NbCuGe (Pnma) by DFT-r2SCAN -> EFG tensor eigenvalue Vzz for Nb 2.57 ×10²¹ V/m², EFG asymmetry (Nb) 0.52, Nb quadrupolar coupling constant CQ (absolute value) 19.9 MHz, max. NQR freq. (Nb) 3.25 MHz, EFG tensor eigenvalue Vzz for Cu 1.06 ×10²¹ V/m², EFG asymmetry (Cu) 0.58
Ba1 Ga1 H5 (P21) by DFT-HSE06 -> calculated band gap 4.17 eV
As1 Co1 Ta1 (P-62m) by DFT-r2SCAN -> lightness (L*) 76, a* 0.00, b* 0.00, chroma C* 0.00
Cd1 Cr1 O6 Pu1 (P-31c) by DFT-r2SCAN -> net magnetization 0.44 μ_B/atom
CdBr2·2H2O (C2/m) by r2SCAN+rVV10 -> atomic volume 15.3 Å3/atom
Cl3 P2 Sb1 Sr6 (C2/m) by r2SCAN+rVV10 -> atomic volume 31.2 Å3/atom
BaCa3Ga2 (Cmmm) by DFT-r2SCAN -> maximum local spin magnetic moment μ_spin within a sphere 0.20 μB
K2AgPdF6 (Fm-3m) by DFT-r2SCAN -> average QTAIM charge of K 0.92 e, average QTAIM charge of Ag 1.02 e, average QTAIM charge of Pd 1.44 e, average QTAIM charge of F -0.71 e
La6SiP2Se3 (C2/m) by r2SCAN+rVV10 -> elastic modulus c46 -10.0 GPa
Na1 O6 V3 (P-1) by r2SCAN+U -> hole effective mass at 2° from the a axis 2.8 mₑ, hole effective mass mh* at 5° from [010] 19 mₑ
B1 Cr1 O4 Sn1 (Pnma) by r2SCAN+U -> electron band mass 1.50 mₑ
TiVCu4In2 (P4/mmm) by DFT-r2SCAN -> ΔHf -0.05 eV per atom